First-principles data

According to HSE06 on r2SCAN geometries, an O atom (neighbours Ga at 1.86 Å (which has 4 O), Ga at 1.94 Å (5 O), Zn at 2.05 Å (4 O), Zn at 2.17 Å (4 O); 2.48 Å from the defect) at an O vacancy holding one H (charge -1; as H on metal; the missing O was bonded to 3 Ga and 1 Zn; nearest metals Ga at 1.5 Å, Ga at 1.8 Å, Zn at 2.2 Å, Ga at 2.4 Å and Zn at 3.4 Å) in amorphous In-Ga-Zn oxide (In:Ga:Zn = 1:4:1) (remark: such values missed their lab check; a learned potential made the glass; it may ionize in a larger cell; metals trap two of the electrons, and in HSE06 such forms are almost never as stable as charge +1) has a quadrupole coupling C_Q of ¹⁷O of -3.25 MHz and a field-gradient asymmetry η of 0.46.

At the LAK on r2SCAN geometries level, an O atom (bonded to 2 In and 1 Ga; to 3 In and 1 Ga without the defect; 2.95 Å from the defect) at an O vacancy (charge +2; the missing O was bonded to 1 In and 2 Ga; nearest metals Ga at 2.6 Å, In at 2.7 Å, In at 2.9 Å, Ga at 2.9 Å and Ga at 3.5 Å) in non-crystalline In-Ga oxide of metal composition In:Ga = 2:1 (remark: such values missed their lab check; a learned potential made the glass; includes a lasting rearrangement of the glass) shows a quadrupole coupling C_Q of ¹⁷O of 4.77 MHz.

At the HSE06 on r2SCAN geometries level, an O atom (bonded to 3 In and 1 Ga; 3.38 Å from the defect) at an O vacancy (charge +2; the missing O was bonded to 1 In and 2 Ga; nearest metals Ga at 2.3 Å, Ga at 2.4 Å, In at 2.6 Å, Zn at 2.8 Å and Ga at 3.1 Å) in amorphous indium gallium zinc oxide with an atomic ratio of In:Ga:Zn = 2:3:1 (remark: such values missed their lab check; a learned potential made the glass; includes a lasting rearrangement of the glass) shows a quadrupole coupling C_Q of ¹⁷O of 2.73 MHz.